| Formula | Theory | Remark | SD of the (+2/0) CTL over sites [eV] | Site-to-site variation (standard deviation) of the +2/0 level, after any energetically favourable hop at each charge [eV] |
|---|---|---|---|---|
| O vacancy in amorphous In2O3 (in cells of 150 atoms) | DD-PBE0 | a learned potential made the glass; not checked against measurements; leaves out sites that trap nothing; some of its traps are shallow in r2SCAN, and may ionise in a larger cell | 0.29 | 0.18 |